First-principles data

## CO on beta-Si$_3$N$_4$ (0001) having 6.0 NH$_2$/nm² plus 6.0 NH/nm², coverage 0.67 per nm², reacted: CH2NO (with NH2 from the surface, on Si)
ωB97M-V//r²SCAN+rVV10 results
remark: not checked against measurements; other products may be lower
reactive adsorption energy from the gas (negative if exothermic): 0.12 eV

## CH$_2$/α-quartz SiO$_2$(0001), geminal silanol density 9.7 nm⁻², coverage 0.70 per nm², reacted: CH3O (with OH from the surface, on Si)
rev-vdW-DF2//r²SCAN+rVV10 results
remark: the same calculation in r2SCAN+rVV10 missed its lab check; other products may be lower
reactive adsorption energy from the gas (negative if exothermic): -2.84 eV

## methyl alcohol adsorbed on a bare (10$\bar{1}$0)-oriented GaN substrate, coverage 1.01 per nm², reacted: split into CH3O (on Ga) and H (on N), 1 O-H bond opened
rev-vdW-DF2//r²SCAN+rVV10 results
remark: not checked against measurements; other products may be lower
reactive adsorption energy from the gas (negative if exothermic): -2.18 eV

## HCHO adsorbed on Si0.5Ge0.5(100)-(2×1), with one H on each dimer atom, coverage 0.82 per nm², reacted: CH3O (with H from the surface, on Si)
RPBE-D3//r²SCAN+rVV10 results
remark: not checked against measurements; one random arrangement of the alloy; other products may be lower
reactive adsorption energy from the gas (negative if exothermic): -1.75 eV

## octafluorocyclobutane adsorbed on bare NiSi(010), in the setting Pnma, whose b is the shortest axis, coverage 0.89 per nm², reacted: split into C4F6 (unbound) and 2 × F (on Si), 2 C-F bonds opened
vdW-DF2 results
remark: not checked against measurements; the thin slab distorts; the surface is metastable, as it has a lower form; other products may be lower
reactive adsorption energy from the gas (negative if exothermic): -4.09 eV

## HCl adsorbed on bare TiN(100), coverage 0.86 per nm², reacted: split into Cl (on Ti) and H (on Ti), 1 Cl-H bond opened
r²SCAN+rVV10 results
remark: this method missed its lab check
reactive adsorption energy from the gas (negative if exothermic): -1.74 eV

## N2O adsorbed on bare Mo(110), coverage 0.89 per nm², reacted: split into N2 (on Mo) and O (on Mo), 1 N-O bond opened
vdW-DF2 results
remark: the same calculation in r2SCAN+rVV10 missed its lab check; other products may be lower
reactive adsorption energy from the gas (negative if exothermic): -5.41 eV

## BF$_3$ on Si(111) terminated by one CH$_3$ group per surface Si atom, coverage 0.87 per nm², reacted: split into BCH3F2 (with CH3 from the surface, unbound) and F (on Si), 1 B-F bond opened
r²SCAN+rVV10 results
remark: not checked against measurements; other products may be lower
reactive adsorption energy from the gas (negative if exothermic): -0.42 eV

## SiI$_4$ adsorbed on the bare (111) facet of Cu, coverage 1.14 per nm², reacted: split into SiI (on Cu) and 3 × I (on Cu), 3 I-Si bonds opened
rev-vdW-DF2 results
remark: the same calculation in r2SCAN+rVV10 missed its lab check
reactive adsorption energy from the gas (negative if exothermic): -3.76 eV

## H$_2$S on the (111) face of fluorinated bixbyite Y$_2$O$_3$ with 3.1 bridging F/nm², coverage 0.52 per nm², reacted: split into SH (on Y) and H (on O), 1 S-H bond opened
ωB97M-V//r²SCAN+rVV10 results
remark: not checked against measurements; other products may be lower
reactive adsorption energy from the gas (negative if exothermic): -1.95 eV

## bare m-HfO$_2$($\bar{1}$11) with adsorbed Si$_2$Cl$_6$, coverage 0.76 per nm², reacted: split into Si2Cl4 (on Hf and O) and 2 × Cl (on Hf), 2 Si-Cl bonds opened
ωB97M-V//r²SCAN+rVV10 results
remark: not checked against measurements; other products may be lower
reactive adsorption energy from the gas (negative if exothermic): -4.47 eV

## HCl adsorbed on a bare InP(110) slab, coverage 0.68 per nm², reacted: split into Cl (on In) and H (on P), 1 Cl-H bond opened
rev-vdW-DF2//r²SCAN+rVV10 results
remark: the same calculation in r2SCAN+rVV10 missed its lab check; other products may be lower
reactive adsorption energy from the gas (negative if exothermic): -1.24 eV

## SiBr$_4$/anatase TiO$_2$(101) adsorption system with a bare substrate, coverage 0.86 per nm², reacted: split into SiBr3 (on O and Ti) and Br (on Ti), 1 Br-Si bond opened
rev-vdW-DF2//r²SCAN+rVV10 results
remark: not checked against measurements; other products may be lower
reactive adsorption energy from the gas (negative if exothermic): -1.31 eV

## ruthenocene (RuCp2) on the adsorbate-free Ir(111) surface, coverage 0.98 per nm², reacted: split into RuC10H8 (on Ir) and 2 × H (on Ir), 2 C-H bonds opened
vdW-DF2 results
remark: the same calculation in r2SCAN+rVV10 missed its lab check; other products may be lower
reactive adsorption energy from the gas (negative if exothermic): -0.73 eV

## Ta(NMe2)5 adsorbed on bare AlN(10-10), coverage 0.59 per nm², reacted: split into TaC8H24N4 (on Al and N) and C2H6N (on Al), 1 Ta-N bond opened
r²SCAN+rVV10 results
remark: not checked against measurements; other products may be lower
reactive adsorption energy from the gas (negative if exothermic): -5.15 eV

## AlEt3 adsorbed on bare Co(0001), coverage 1.19 per nm², reacted: split into AlC4H10 (on Co) and C2H5 (on Co), 1 Al-C bond opened
rev-vdW-DF2 results
remark: the same calculation in r2SCAN+rVV10 missed its lab check; counts from the monomer, though the vapour can be largely dimers; other products may be lower
reactive adsorption energy from the gas (negative if exothermic): -1.93 eV

## HCl on θ = 0.25 ML O (hcp hollows, 2×2) on Ru(0001), coverage 0.99 per nm², reacted: split into Cl (on Ru) and H (on Ru), 1 Cl-H bond opened
RPBE results
remark: not checked against measurements; other products may be lower
reactive adsorption energy from the gas (negative if exothermic): -0.87 eV

## Ta(NMe2)5 adsorbed on bare RuAl(110), coverage 1.00 per nm², reacted: split into TaC8H24N4 (on Al and Ru), C2H5N (on Al and Ru) and H (on Ru), 1 Ta-N and 1 C-H bonds opened
rev-vdW-DF2 results
remark: the same calculation in r2SCAN+rVV10 missed its lab check; other products may be lower
reactive adsorption energy from the gas (negative if exothermic): -2.68 eV

## hydroxylated α-Al$_2$O$_3$(0001) (15.3 bridging OH per nm²) with adsorbed PCl$_3$, coverage 0.73 per nm², reacted: split into PCl2 (on O) and HCl (with H from the surface, unbound), 1 P-Cl bond opened
ωB97M-V//r²SCAN+rVV10 results
remark: not checked against measurements; other products may be lower
reactive adsorption energy from the gas (negative if exothermic): -1.04 eV

## ClF3 adsorbed on hydroxylated monoclinic ZrO2(-111), with 4.5 bridging OH per nm², coverage 0.75 per nm², reacted: split into FCl (on O) and 2 × F (on Zr), 2 Cl-F bonds opened
HSE06-D3//r²SCAN+rVV10 results
remark: not checked against measurements; other products may be lower
reactive adsorption energy from the gas (negative if exothermic): -2.96 eV

## GeCl4 adsorbed on bare Ge(100), with buckled dimers (p(2×2)), coverage 0.78 per nm², reacted: split into GeCl2 (on Ge) and 2 × Cl (on Ge), 2 Ge-Cl bonds opened
rev-vdW-DF2//r²SCAN+rVV10 results
remark: the same calculation in r2SCAN+rVV10 missed its lab check; other products may be lower
reactive adsorption energy from the gas (negative if exothermic): -2.88 eV

## TaCl5 adsorbed on bare β-Ga2O3(010), coverage 0.73 per nm², reacted: split into TaCl4 (on Ga and O) and Cl (on Ga), 1 Ta-Cl bond opened
r²SCAN+rVV10 results
remark: not checked against measurements; the surface is metastable, as it has a lower form; other products may be lower
reactive adsorption energy from the gas (negative if exothermic): -5.18 eV

## OH adsorbate on the unpassivated Ta-terminated θ-TaN(0001) surface, coverage 1.12 per nm², reacted: split into O (on Ta) and H (on Ta), 1 O-H bond opened
rev-vdW-DF2 results
remark: the same calculation in r2SCAN+rVV10 missed its lab check; the surface is metastable, as it has a lower form; other products may be lower
reactive adsorption energy from the gas (negative if exothermic): -7.33 eV

## O$_3$ adsorbed on 4H-SiC(0001) with monolayer H termination of the top Si atoms, coverage 1.02 per nm², reacted: split into OH (with H from the surface, on Si) and O2H (with H from the surface, on Si), 1 O-O bond opened
RPBE-D3//r²SCAN+rVV10 results
remark: not checked against measurements; other products may be lower
reactive adsorption energy from the gas (negative if exothermic): -6.64 eV